Simulation summary

| crystal | space group | system | method | softest optical mode frequency at q = 0 (negative if unstable) [1/cm] |
|---|---|---|---|---|
| SnRhCo$_2$Y$_2$ | C2/m | using the Y$_2$Co$_2$RhGe cell parameters | DFT (r2SCAN) | 64.04 |